When Y2PdPb (space group P21/m) is calculated with r2SCAN meta-GGA, the ΔE_f is -0.8 eV atom⁻¹.

We ran DFT (PBEsol) on TiCo2Rh (space group P4/mmm) and found that its ΔE_f is -0.4 eV atom⁻¹.